First-principles data

Mn5Si3-type Zr5Si3 in P63/mcm, Pb substituting for Si, 8.33% Pb
functional: LDA
density of electronic states g(E) within roughly 0.4 eV on either side of the Fermi level: 0.559 states/eV per atom

alpha-B2Mo, Ta_Mo, 1-in-8 replacement
functional: rMS-RPBEl
density of electronic states g(E) within roughly 0.4 eV on either side of the Fermi level: 0.467 states/eV per atom

cubic perovskite BaMoO3 in Pm-3m
functional: vdW-DF-cx
density of electronic states g(E) within roughly 0.4 eV on either side of the Fermi level: 0.387 states/eV per atom

BaLaO6Ti2 in P4/mmm, Sr_Ba, 1-in-4 replacement
functional: r²SCAN+SOC
density of electronic states g(E) within roughly 0.4 eV on either side of the Fermi level: 0.276 states/eV per atom